glassy ZrO2, reaction Zr-O + NH3 → Zr-NH2 + H-O of one molecule with one Zr-O bond, one bond chosen as representative, 2.02 Å long, coordination 7 O at the attacked Zr and 3 Zr at the leaving O, angles to the bond at that O 107° and 145°
functional: rev-vdW-DF2 on r²SCAN+rVV10 geometries
remark: barely checked against measurements; a learned potential made the glass; other bonds change too; probably about 0.2 eV too low, to judge by coupled cluster on molecules; the search is unsure in glasses with a metal; includes the molecule's move from another atom, where it may react more easily; the attacked bond doesn't fully break
activation barrier (from the molecule's lowest state beside the bond): 0.99 eV

gas-phase reaction Mo(iBu)Cl5 → MoCl5 + iBu
functional: ωB97M-V//PBE0-D3(BJ)
remark: unsure, as CCSD(T) disagrees
bond dissociation enthalpy at 298 K: 54.0 kJ/mol
Gibbs energy of reaction at 298 K and 1 bar: -8 kJ/mol
Gibbs energy of reaction at 500 K and 1 bar: -51 kJ/mol
Gibbs energy of reaction at 700 K and 1 bar: -93 kJ/mol

H2(ads) → 2 H(ads) on acac-covered Ru(0001) (2.5 ligands nm⁻²), 1.59 nm² cell, acac: acetylacetonate
functional: rev-vdW-DF2
remark: this method missed its lab check on clean surfaces' barriers; the clean surface's cell may differ in width
energy of the transition state less that on the clean surface, both relative to the gas: 0.02 eV

m-Hf0.5Zr0.5O2 (100) slab in vacuum (P21/c, 6 cation layers), Hf and Zr alternating plane by plane, 1 surface O swapped one-for-one for NH on each side of a cell of area 27 Å²
functional: r²SCAN+rVV10
remark: not checked against measurements
mean bond length in cation layer 1 (counted from the surface, mean of both faces): 2.097 Å
mean bond length in cation layer 2 (counted from the surface, mean of both faces): 2.140 Å
mean bond length in cation layer 3 (counted from the surface, mean of both faces): 2.136 Å

antipolar Pbca phase of ZrO2 with 12.5% Sn substitution on the cation sublattice, cell and ions relaxed to zero stress, single Zr28Sn4O64 SQS cell
functional: r²SCAN+rVV10
mean Bader charge of Sn: 2.60 e
mean Bader charge of Zr: 2.69 e
mean Bader charge of O: -1.34 e

the reaction Ir(MeCp)(cod)(g) + 75/2 N2O(g) → Ir(s) + 14 CO2(g) + 75/2 N2(g) + 19/2 H2O(g), cod: 1,5-cyclooctadiene
functional: r²SCAN+rVV10//rev-vdW-DF2
remark: this method missed its lab check, putting depositions too far uphill
electronic reaction energy: -92.70 eV
reaction free energy with each gas at 1 bar (200 °C): -110.78 eV
reaction free energy with each gas at 1 bar (300 °C): -114.20 eV
reaction free energy with each gas at 1 bar (400 °C): -117.68 eV

elementary step BH3* → BH2* + H* on B-covered Mo(110) with 23.2 preadsorbed B atoms per nm², 1.12 nm² of surface per periodic cell
functional: optB88-vdW//rev-vdW-DF2
remark: not checked against measurements; an adsorbed state may be short-lived
reaction energy (each species adsorbed separately): -0.36 eV

bare W(110), reaction HfCpCl3 → C5H4Cl3Hf* + H* (by C-H scission; HfCpCl3 = trichloro(cyclopentadienyl)hafnium) at a full inhibitor layer of acetic acid (bound by AcOH → C2H3O2* + ½ H2; 7.4 per nm²), less one molecule per cell,, 1.48 nm² cell, gas at 10 Pa
functional: transition-state theory on r²SCAN+rVV10
remark: not checked against measurements; from a constrained structure, not a true saddle; with estimated vibrations
log10 of the prefactor of the reaction from the adsorbed state in s⁻¹ (250 °C): 12.2
log10 of the rate constant of the reaction from the adsorbed state in s⁻¹ (250 °C): -23.4

gas-phase reaction Rh(acnac)3 → Rh(acnac)2 + acnac, acnac: 4-methylamino-3-penten-2-onato
functional: r²SCAN-D4//PBE0-D3(BJ)
remark: not checked against measurements
bond dissociation enthalpy at 298 K: 288.2 kJ/mol

niobium nitride (NbN) [#187], vacancy-assisted silicon migration, on the Nb sublattice, in a pair with one Nb vacancy
functional: optB86b-vdW on r²SCAN geometries
remark: not checked against measurements
solute-vacancy binding energy (positive if they attract): 1.25 eV

alpha-quartz SiO2 [P3221], Al on Si's site next to F on O's site, charge -1, spin 1/2, about C1 symmetry, nucleus: O with 2 Si at 1.60 to 1.65 Å, 1.65 Å from the atom with the most spin
functional: PBEsol on HSE06 geometries
remark: this charge is never the stable one
isotropic ¹⁷O hyperfine coupling a: -64.8 MHz
axial ¹⁷O hyperfine coupling b (A∥ = a + 2b): -3.37 MHz
quadrupole coupling eQVzz/h of ¹⁷O: -5.46 MHz
net spin on the atom (in its Voronoi cell): 0.028 electrons

H-covered Si(100) at 8.5 H atoms/nm², starting from the clean p(2×2) buckled-dimer surface, removal of one surface atom as SiH4(g), simulation cell with a 1.18 nm² cross-section parallel to the surface
functional: r²SCAN+rVV10
remark: not checked against measurements; a rebuilt layer, which a real surface needn't reach; an upper bound
removal energy (at the easiest site found, with any ligands taken from the surface): 4.42 eV